Computed values

K2Pt in Fm-3m, (111) surface, 8.6 Å film by r2SCAN meta-GGA → valence band maximum below the vacuum level 2.9 eV
BaSn2Ge in I-42m by r2SCAN meta-GGA → average volume per atom 30 Å³ per atom
Mg2Cd3S3Te2(11-20) surface in R3m, 4.3 Å thick by SCAN+rVV10 → valence band maximum below the vacuum level 6.2 eV
W2SeTe3 in Cm by r2SCAN+SOC → calculated smallest direct gap 0.890 eV
AuCu7Sn8 in P-3m1, neutral Cu vacancy (VCu) (site 4 of 4), 48-atom host supercell, chemical potentials taken from the elemental phases by DFT (PBEsol) → E_f 0.5 eV
Mg25Sn2Te27 in Imm2, middle pair by PBEsol0 (remark: doubtful: it includes the strain energy of another functional's geometry) → defect pairing energy (negative when pairing is favourable) -0.058 eV
Si2GeSb3Te9 in Cm by r2SCAN+rVV10 (remark: doubtful: it includes the strain energy of another functional's geometry) → heat of formation 0.0 eV/atom
Rh3Cu in I4/mmm, (100) surface, 5.6 Å film by DFT (PBEsol) → calculated energy band gap 0.0 eV
Ag3GeS4 in I-42m, Cl at the S position (ClS), 1 of 16 replaced by r2SCAN meta-GGA → density of states within about 0.4 eV of the Fermi energy 0.484 states/eV per atom
InAlS2 in Pnma, Pb substituting for In, 25% Pb by rVV10 → calculated maximum bandgap in the neighbourhood of the Fermi energy 0.452 eV, calculated energy separation between the highest filled and lowest empty states 0.000 eV
MnCo2Al in Fm-3m, Ni substituting for Mn, 1 in 8 by DFT (PBEsol) → energy of substitution 0.5 eV
Pt2Ni8Ga(110) surface in C2/m, 3.5 Å thick by HISS → density of states within about 0.2 eV of the Fermi energy 0.237 states/eV per atom, electron spin polarization in an energy window around EF 0.11 %, largest atomic spin magnetic moment 1.006 μB